When the band of the rock of CH3 bonded to N (mixed with the rock of CH3 bonded to C; the higher in wavenumber of 2 such; 3 modes per cell) at the reacting site after the step N-H* + Hf(NEtMe)4 → N-Hf(NEtMe)3* + HNEtMe on NH<sub>2</sub>/NH-terminated β-Si<sub>3</sub>N<sub>4</sub>(0001) (6.0 NH<sub>2</sub> nm⁻², 6.0 NH nm⁻²) (slab model with a cell area of 1.5 nm²) is calculated with PBEsol (remark: not checked against measurements; the product may have lower forms; rough, from few k-points), the IR band intensity per simulation cell (sum over both field directions parallel to the surface) is 240 km/mol.
When the gas-phase conversion of Ga(C<sub>2</sub>H<sub>5</sub>)<sub>3</sub> to Ga(C<sub>2</sub>H<sub>5</sub>)<sub>2</sub>(SiH<sub>3</sub>) via silylation by Si<sub>2</sub>H<sub>6</sub> with release of SiH<sub>3</sub>CH<sub>2</sub>CH<sub>3</sub> is calculated with transition-state theory with Eckart tunneling on r2SCAN-D4//ωB97X-D3(BJ) (remark: not checked against measurements), the log10 of the high-pressure-limit rate constant (cm³ molecule⁻¹ s⁻¹) at 100 °C is -31.2, the log10 of the high-pressure-limit rate constant (cm³ molecule⁻¹ s⁻¹) at 200 °C is -27.8, the log10 of the high-pressure-limit rate constant (cm³ molecule⁻¹ s⁻¹) at 300 °C is -25.6 and the log10 of the high-pressure-limit rate constant (cm³ molecule⁻¹ s⁻¹) at 400 °C is -24.0.
When Mn at the Σ7 symmetric tilt grain boundary with [0001] tilt axis and (21-30) boundary plane in hcp Ru (one Ru atom replaced by solute per 0.61 nm² of GB, 2.0 Å from the boundary plane) is calculated with r2SCAN (remark: this method missed its lab check), the dopant or impurity segregation energy, bulk Ru substitutional site as zero (negative if trapped) is -0.21 eV.
When the gas-phase reaction Al(CH3CH2CH2CH2)(CH3)2 → Al(CH3CH2CH2CH2)(CH3) + CH3 is calculated with PBE0-D3(BJ) (remark: not checked against measurements), the ΔH<sub>rxn</sub> at 298 K is 332.6 kJ/mol and the ΔrS at 298 K, 1 bar is 154 J/(mol K).
When the reaction GeH3* → GeH2* + H* (decomposition of an adsorbed fragment; the group's H moves to a surface Si atom that is three or more bonds from its site, and its Ge atom bonds to a surface Si atom that is two bonds from its site) at the two atoms of one dimer (Si-GeH3 and Si-H) on otherwise clean Si(001)-2×1, with one P atom just under the site (2.36 nm² cell) is calculated with transition-state theory on r2SCAN+rVV10 (remark: this method missed its lab check on barriers; a bare dimer is flat rather than buckled in some state; its electronic state is in doubt), the log k (base 10, s⁻¹), 400 °C is 8.6, the log k (base 10, s⁻¹), 600 °C is 9.5, the log k (base 10, s⁻¹), 800 °C is 10.1 and the log k (base 10, s⁻¹), 1000 °C is 10.6.
We ran rev-vdW-DF2//r2SCAN+rVV10 on the reaction O-[C4H12NSi]* + WF6 → O-WF5* + [C4H12NSi]F at a full inhibitor layer of bis(dimethylamino)dimethylsilane (bound by SiMe2(NMe2)2 + H* → SiC4H12N* + C2H7N; 1.8 per nm²), less one molecule per cell, on a-Al<sub>2</sub>O<sub>3</sub> with a surface OH coverage of 7.2 per nm² (1.11 nm² periodic slab model) (remark: not checked against measurements; an unconfirmed saddle; one patch of a glass that a learned potential made; other bonds change too; the slab has a lower form) and found that its saddle-point energy relative to the isolated reactants is -0.14 eV and its surface reaction barrier starting from the adsorbed state is 0.63 eV.
When diffusion of interstitial carbon in dinickel silicide (Ni<sub>2</sub>Si) [Pnma, No. 62] (C adjacent to 4 Ni and 2 Si at the highest saddle for diffusion parallel to the (100) plane) is calculated with r2SCAN (remark: rough, from a coarse k-mesh), the defect relaxation volume is 9.5 Å³.
When N_O in amorphous In-Ga-Zn-O (In:Ga:Zn = 3:2:1) (fourfold O site in the pristine host, with Ga at 2.00 Å and In at 2.15, 2.17 and 2.23 Å) is calculated with HSE06 (remark: a learned potential made the glass; not checked against measurements, and a related check on crystals missed; a single hole may be bound too weakly; one site in one model), the donor ionization energy (+/0) is 0.72 eV, the trap depth E<sub>c</sub> − E<sub>t</sub> (0/-) is 0.83 eV, the trap level E<sub>t</sub> − E<sub>v</sub> (+/0) is 1.47 eV and the acceptor ionization energy (0/-) is 1.35 eV.
We ran rev-vdW-DF2 on a bilayer of PtSSe (S-Pt-Se from the bottom) on H-MoTe2 in AbA CaB stacking (stacking listed bottom to top, anions in uppercase, layers strained to a common in-plane lattice constant) (remark: not checked against measurements) and found that its valence band edge referenced to the upper vacuum level is -4.804 eV and its E<sub>CBM</sub> − E<sub>vac</sub> (top side) is -4.369 eV.
When a Ga atom (bonded to 4 O; 3.95 Å from the defect) at an O vacancy holding two H (charge 0; as two H on metals; the missing O was bonded to 1 In and 2 Ga; nearest metals Ga at 1.9 Å, Ga at 2.0 Å, In at 2.2 Å, In at 3.5 Å and Ga at 3.7 Å) in amorphous oxide of In and Ga in the atomic ratio 1:1 is calculated with HSE06 on r2SCAN geometries (remark: such values missed their lab check; a learned potential made the glass), the C_Q (e²qQ/h) of ⁷¹Ga is 8.8 MHz.
When the aqueous conversion of [WO2(C2HO4)(C2H2O4)(OH)(H2O)] (distorted octahedral, singlet, ligand bound by 2 carboxyl O, protonated at carboxyl O ×3) to [WO2(C2HO4)(C2H2O4)(OH)] (octahedral, singlet, ligand bound by 3 carboxyl O, protonated at carboxyl O ×3) (balanced by liquid water; ligand, in any protonation state: oxalate) is calculated with ωB97M-V/SMD//B3LYP-D4 with no outer waters (remark: not checked against measurements), the standard Gibbs free energy change at 25 °C is -8.9 kJ/mol.
When an O atom (bonded to 1 In and 2 Ga; 2.92 Å from the defect) at an O vacancy holding one H (charge +1; as H on metal; the missing O was bonded to 1 In, 1 Ga and 1 Zn; nearest metals Ga at 1.8 Å, Zn at 1.9 Å, In at 2.2 Å, In at 3.5 Å and Ga at 3.5 Å) in amorphous mixed oxide of indium, gallium and zinc in the atomic proportions 2:1:2 is calculated with HSE06 on r2SCAN geometries (remark: such values missed their lab check; a learned potential made the glass), the ¹⁷O NMR quadrupolar coupling parameter C_Q is -3.28 MHz.
We ran r2SCAN on an O atom (bonded to 2 In, 1 Ga and 1 Zn; 3.35 Å from the defect) at an O vacancy (charge +2; the missing O was bonded to 1 In, 1 Ga and 1 Zn; nearest metals Ga at 2.3 Å, In at 2.5 Å, Zn at 2.7 Å, Ga at 2.7 Å and Ga at 3.2 Å) in amorphous-phase InGaZnO<sub>4</sub> (remark: not checked against measurements; a learned potential made the glass; without the cell's charged background, about 0.2 eV higher per unit of positive charge; with the core hole its sign may differ) and found that its ΔE<sub>B</sub>(O 1s, initial state) with respect to the pristine-film O average is 0.09 eV and its change in the atom's initial-state O 1s binding energy on introducing the defect is 0.18 eV.
We ran scalar-relativistic LDA on the Pb–Bi pair (neutral atoms, isolated) (lowest-lying state found, measured from the free-atom dissociation limit) (remark: not checked against measurements) and found that its pair interaction energy at an interatomic distance of 1 Å is 448.3 eV and its pair interaction energy at an interatomic distance of 1.1 Å is 285.6 eV.
We ran ωB97M-V//ωB97X-D3(BJ) on the SnI<sub>2</sub>⁻ + Cl dissociation channel of isolated SnClI<sub>2</sub>⁻ (remark: not checked against measurements) and found that its ΔE of dissociation at 0 K is 4.15 eV.
When deposition of iridium on Ir(111) by thermal ALD cycles of cyclopentadienyl(1,5-cyclooctadiene)iridium/CH<sub>3</sub>CH<sub>2</sub>I/H<sub>2</sub> (doses: 10 Pa for 2 s then 100 Pa for 10 s then 100 Pa for 10 s, with 5 s purges, cod: 1,5-cyclooctadiene) is calculated with a mean-field microkinetic model on optB88-vdW//rev-vdW-DF2 (worse than guessing on published processes) (remark: this model missed its lab check; the model has no sink for the precursor's carbon, so any that stays limits growth; no growth of Ir, with solid C favoured; that may be false, as this functional puts deposition too far uphill), the net Ir deposition per ALD cycle at 100 °C is 0.00 atoms/nm² and the net Ir deposition per ALD cycle at 200 °C is 0.00 atoms/nm².
When a free-standing (100) slab, 0.93 nm thick, of Mo<sub>3</sub>Al intermetallic [Pm-3n, No. 223] (7 atomic layers thick, two Al/Mo-terminated surfaces, T = 300 K, current parallel to the more resistive in-plane <100> axis, atomic-sphere projection) is calculated with r2SCAN, the G<sub>layer</sub>/G<sub>total</sub> (ballistic, layer 1 from the top, Al/Mo) is 22.0 %, the proportion of the total ballistic conductance G<sub>bal</sub> in atomic plane 2 from the top (a plane of molybdenum) is 11.9 %, the G<sub>layer</sub>/G<sub>total</sub> (ballistic, layer 3 from the top, Al/Mo) is 14.7 %, the proportion of the total ballistic conductance G<sub>bal</sub> in atomic plane 4 from the top (a plane of molybdenum) is 7.6 %, the G<sub>layer</sub>/G<sub>total</sub> (ballistic, layer 5 from the top, Al/Mo) is 10.3 % and the proportion of the total ballistic conductance G<sub>bal</sub> in atomic plane 6 from the top (a plane of molybdenum) is 6.3 %.
We ran HSE06-D3(BJ)//r2SCAN+rVV10 on the etch step (*O)3Si(CH3) + HF(g) + HF(g) → (*O)2SiF(CH3) + *OH + HF(g) (HF breaking the Si-O back bond, with a second HF as the proton's relay) on a-SiO<sub>2</sub> (4.1 Si-CH<sub>3</sub>/nm²) (at the Si atom initially coordinated to three O at 1.61, 1.64 and 1.66 Å and one C at 1.84 Å, breaking the 1.66 Å bond, 1.45 nm² supercell) (remark: one patch of a glass that a learned potential made; one site of one small amorphous model) and found that its calculated gap between the highest occupied and lowest unoccupied levels of the thin slab before reaction, including surface states is 6.96 eV, its E<sub>HOMO</sub> − E<sub>vac</sub> of the slab before reaction is -7.94 eV, its lowest unoccupied level of the slab relative to the vacuum level before reaction is -0.98 eV and its calculated band gap of the thin slab at the transition state, including surface states is 6.95 eV.
We ran HSE06+rVV10 on r2SCAN+rVV10 geometries on Sn single atom + V_S(top) + V_S(bottom), same column, in free-standing 1H-MoS<sub>2</sub> monolayer (remark: the same calculation in r2SCAN+rVV10 missed its lab check) and found that its E<sub>bind</sub> at the most favourable binding site, free-atom reference, positive when bound is 3.47 eV and its most favorable site energy, adatom on the perfect sheet as reference is -2.31 eV.
When single Ni atom on suspended single-layer 1H-NbS<sub>2</sub> with one V_S in the top face is calculated with rev-vdW-DF2 (remark: not checked against measurements; a trap on the path costs more to leave), the E<sub>b</sub>(top→bottom) through the sheet, referenced to the landing site is 1.45 eV and the E<sub>b</sub>(bottom→top) through the sheet, referenced to the landing site is 2.02 eV.
We ran optB88-vdW//r2SCAN+rVV10 on RuO4 adsorbed on a full inhibitor layer of benzenethiol (bound by PhSH → C6H5S* + ½ H2; 5.4 per nm²), less one molecule per cell, on clean copper (111) surface (1.48 nm² periodic slab model) (remark: not checked against measurements; it binds more strongly between the inhibitors; the adsorbed precursor is ionized, so this holds only at about one per cell) and found that its molecular E<sub>ads</sub>, negative for exothermic adsorption is -0.84 eV.
We ran rev-vdW-DF2 on adsorbed CH<sub>2</sub>C on Al/Ir-terminated IrAl(110) and found that its q<sub>Bader</sub>(ads) is -0.71 e, its ΔΦ (after minus before adsorption) at one adsorbate per 1.02 nm² is -0.29 eV and its harmonic ν<sub>max</sub> of the adsorbate is 3074 cm^-1.
When gaseous ReF (name: rhenium monofluoride) is calculated with ωB97M-V//ωB97X-D3(BJ) (remark: a ground state's spin is unsure), the septet electronic energy relative to the quintet is 0.41 eV.
When tetragonal (P42/nmc) Hf0.5Zr0.5O2 with uncompensated vacancies on 6.25% of the O sites (stress-free, one quasi-random Hf16Zr16O60 cell) is calculated with LDA (remark: not checked against measurements), the mean electronic dielectric constant is 6.79.